{"compound": "TaW2MoN4", "space_group": "P-6m2", "system": "(11-20) surface, t_film = 7.1 Å", "method": "vdW-DF2", "density of states within about 0.2 eV of the Fermi energy [states/eV per atom]": 0.562}
{"compound": "Ta3Ru", "space_group": "Fm-3m", "system": "(110) surface, t_film = 6.8 Å", "method": "HSE06 hybrid DFT", "density of states within about 0.2 eV of the Fermi energy [states/eV per atom]": 0.730}
{"compound": "VNi2Al", "space_group": "P4/mmm", "system": "(110) surface, t_film = 3.7 Å", "method": "HSE06 hybrid DFT", "remark": "doubtful: the cells may be in different spin or electronic states, so their differences needn't come from the stated change", "density of states within about 0.2 eV of the Fermi energy [states/eV per atom]": 0.312}
{"compound": "NbCrSi", "space_group": "P-62m", "system": "(10-10) surface, t_film = 5.7 Å", "method": "DFT (PBEsol)", "density of states within about 0.2 eV of the Fermi energy [states/eV per atom]": 0.856, "spin polarisation in the vicinity of the Fermi level [%]": 1.90, "maximum local spin moment [μB]": 1.738}
{"compound": "Ru3PtGeSi3", "system": "(110) slab, ca. 11 Å thick, outermost silicon exchanged for gallium", "method": "EV93", "density of states within about 0.2 eV of the Fermi energy [states/eV per atom]": 0.361}
{"compound": "YPt5Al2", "space_group": "I4/mmm", "system": "(100) surface, 6.1 Å film", "method": "optB88-vdW", "remark": "doubtful", "density of states within about 0.2 eV of the Fermi energy [states/eV per atom]": 0.343}
{"compound": "BaAuZnIn", "space_group": "R3m", "system": "(11-20) surface, t_film = 6.8 Å", "method": "optPBE-vdW", "remark": "doubtful", "density of states within about 0.2 eV of the Fermi energy [states/eV per atom]": 0.749}
{"compound": "ScNi8P2", "space_group": "C2/m", "system": "(001) surface, t_film = 20.2 Å", "method": "HSE06 hybrid DFT", "density of states within about 0.2 eV of the Fermi energy [states/eV per atom]": 0.404}